DFT results

Compound, Space group, Method, Result
Mn2Co3Ge, Cmmm, r2SCAN meta-GGA, 3d-projected local density of states at the Fermi level per eV per manganese atom 0.48; 3d-projected local density of states at the Fermi level per eV per cobalt atom 0.53; 4s-projected local density of states at the Fermi level per eV per germanium atom 0.029; 4p-projected local density of states at the Fermi level per eV per germanium atom 0.13
ScNi3Ge2 (scandium nickel germanide), "P6/mmm, no. 191", r2SCAN meta-GGA, electric field gradient V_zz at Sc 0.39 ×10²¹ V/m²; EFG asymmetry (Sc) 0.00; absolute value of the nuclear quadrupole coupling constant of scandium 2.09 MHz; highest Sc NQR frequency 0.447 MHz; electric field gradient V_zz at Ni -1.60 ×10²¹ V/m²; EFG asymmetry (Ni) 0.22
Y2Cu2O5 (yttrium copper oxide), "Pnma, no. 62", r2SCAN meta-GGA, C44 41.2 GPa; C55 55.8 GPa; C66 44.2 GPa
Ba-Co-Al compound BaCoAl6, "P4/mmm, no. 123", r2SCAN meta-GGA, volume per atom 19.7 Å³ per atom
Ca-Cu-Au compound Ca4CuAu, "C2/c, no. 15", r2SCAN meta-GGA, perceptual lightness L* 86; a* coordinate in CIELAB color space -2; b* (CIELAB color) 7; CIELAB chroma 7
Cu-Co-Ga compound Cu2CoGa, "F-43m, no. 216", r2SCAN meta-GGA, real part of the dielectric function at 633 nm -13; Im(ε) at 633 nm 20
MgNa2SiO4, "Pc, no. 7", r2SCAN meta-GGA, conduction-band effective mass 0.46 m₀
ErFe2Si2 (erbium iron silicide), "I4/mmm, no. 139", r2SCAN meta-GGA, perceptual lightness L* 73; a* coordinate in CIELAB color space -1; b* (CIELAB color) 7; CIELAB chroma 7
Cr-Rh-Ga compound CrRh6Ga5, "Cmmm, no. 65", r2SCAN meta-GGA, ΔE_f -0.67 eV atom⁻¹
Ca-Pd-In compound CaPd2In2, "P4/nmm, no. 129", r2SCAN meta-GGA, 3d-projected local density of states at the Fermi level per eV per calcium atom 0.37; 4d-projected local density of states at the Fermi level per eV per palladium atom 0.21; 5s-projected local density of states at the Fermi level per eV per indium atom 0.083; 5p-projected local density of states at the Fermi level per eV per indium atom 0.55
TlAcS2 (thallium actinium sulfide), "R-3m, no. 166", r2SCAN+rVV10, conduction-band effective mass 0.94 m₀
La2MoO10Se2, "P-1, no. 2", r2SCAN meta-GGA, mean atoms-in-molecules (AIM) charge on La 2.30 e; mean atoms-in-molecules (AIM) charge on Mo 2.74 e; mean atoms-in-molecules (AIM) charge on Se 2.09 e; mean atoms-in-molecules (AIM) charge on O -1.15 e
VGeAs, "P4/nmm, no. 129", r2SCAN meta-GGA, imaginary part of the interband dielectric function at 3 eV 31; imaginary part of the interband dielectric function at 5 eV 17
C16H8O3, "P-1, no. 2", HSE06 hybrid DFT, computed E_g^dir 2.76 eV; computed energy gap including spin-orbit interaction 2.75 eV
Ca2MnO4, Pbam, r2SCAN+U shifted to the HSE06 gap, RI at 589 nm (along a) 2.19; b-axis refractive index at 589 nm 2.18; index of refraction for c-polarized light (589 nm) 2.42
Ca-Au-Zn-Ga compound CaAuZn2Ga, "Imm2, no. 44", r2SCAN meta-GGA, average QTAIM atomic volume of Ca 14.3 Å3; average QTAIM atomic volume of Au 28.2 Å3; average QTAIM atomic volume of Zn 17.8 Å3; average QTAIM atomic volume of Ga 18.8 Å3